First-principles data

Crystal  Symmetry  Functional  Remark  NbSn2S4Se2–NbSn2Te4Se2 mixing energy (C2/m endmembers as reference) [meV per atom]
NbSn2Te3SSe2  Cm  rev-vdW-DF2  doubtful: it includes the strain energy of another functional's geometry  -23.25